Q: What does DFT (r2SCAN) give for ZrTi2 (P6/mmm, No. 191) (+1% (0001) biaxial strain)?
A: The cell volume per atom is 19.6 Å³ per atom.

Task: estimate the PET-MAD-S 1.6 (machine-learned potential) result for Cd3SeTe2 (P3m1, No. 156) (uniaxial [0001] strain of -3.6%).
Answer: cell volume per atom 32.6 Å³ per atom

Q: What does DFT-LDA give for BaHfN2 (R3m, No. 160) (+1.2% (0001) biaxial strain)?
A: The cell volume per atom is 19.1 Å³ per atom.

Q: What does DFT (r2SCAN) give for HZO (HfZrO4) (I41/a, No. 88) (uniaxial [001] strain of +0.5%)?
A: The cell volume per atom is 11.2 Å³ per atom.